Simulation summary

1. a-InGaZnO4 (cooling rate 3 K/ps), Zn atom (bonded to 4 O; 3.97 Å from the defect) at interstitial H (charge -1; as a hydroxyl; nearest metals Ga at 2.6 Å, Ga at 2.6 Å, Zn at 3.1 Å, Zn at 3.1 Å and Zn at 3.2 Å): r²SCAN (remark: such values missed their lab check; a learned potential made the glass; metals trap two of the electrons, and in HSE06 such forms are almost never as stable as charge +1; includes a lasting rearrangement of the glass) QCC C_Q for Zn-67 29.2 MHz, asymmetry parameter η of the electric field gradient tensor 0.35